NaAlH2 (space group Cmcm) was studied in GW (G0W0@HSE06), where its theoretical band-gap energy equals 1.99 eV.